Simulation summary

crystal	space group	case	theory	remark	substitutional energy [eV]
Hf4SnC2Bi	P-6m2	Ga substituting for Sn, 1 in 4	r²SCAN	doubtful	-0.1
Sn3Ge4Si5	Cm	antimony at the tin position (next to 2 Ge, 1 Si and 1 Sn), 1 in 6	SCAN	doubtful: it includes the strain energy of another functional's geometry	0.6
Ti5Si4	P41212	antimony at the silicon position (site 2 of 2), 1 in 16	HSE06	-	0.9
MnCaBaTe3	Cmcm	arsenic at the tellurium position (6-fold site), 1 in 18	r2SCAN+rVV10	not the ground state; doubtful: it includes the strain energy of another functional's geometry	1.3